{"formula": "tetragonal Ta₂LiNaO₆", "sg": "No. 123", "xc": "DFT (PBEsol)", "formation energy from the elements [eV/atom]": -2.67}
{"formula": "hexagonal AlMo₃C₂", "sg": "No. 194", "case": "-2.4% biaxial strain in the (0001) plane", "xc": "r2SCAN meta-GGA", "unit-cell edge length a [Å]": 2.976, "lattice parameter c [Å]": 18.92, "density [g cm⁻³]": 7.758, "mean nearest-neighbour (NN) spacing [Å]": 2.219, "minimum first-shell distance around Mo [Å]": 2.083, "maximum first-shell bond length around molybdenum [Å]": 2.174}